First-principles data

compound	space group	theory	remark	mixing energy relative to LaYSbBi and LaLuSbBi in the R3m structure [meV per atom]
La3YLu2Sb3Bi3	No. 8	AM05	doubtful: it includes the strain energy of another functional's geometry	0.916